DFT results

HSE06 on r²SCAN geometries predicts that a Ga atom (bonded to 4 O; 3.65 Å from the defect) at an O vacancy holding one H (charge -1; as H on metal; the missing O was bonded to 2 Ga and 1 Zn; nearest metals Zn at 1.5 Å, Ga at 1.7 Å, Ga at 2.1 Å, In at 3.3 Å and In at 3.8 Å) in a-InGaZnO4 at a low density of 5.24 g/cm³ (remark: such values missed their lab check; a learned potential made the glass; metals trap two of the electrons, and in HSE06 such forms are almost never as stable as charge +1) has a quadrupole interaction constant C_Q of the ⁷¹Ga nucleus of 18.2 MHz.